DFT results

- K2PdNiH6 [P-3m1]: GAM density of states within about 0.2 eV of the Fermi energy 0.100 states/eV per atom
- CaRuAsF [P4/nmm]: r2SCAN density of states within about 0.2 eV of the Fermi energy 0.227 states/eV per atom
- Ru4Rh5 [I4/mmm], (110) surface, 11.3 Å film: r2SCAN density of states within about 0.2 eV of the Fermi energy 1.256 states/eV per atom
- ZrTa2Ir2Ga2 [R-3m]: r²SCAN+SOC density of states within about 0.2 eV of the Fermi energy 0.235 states/eV per atom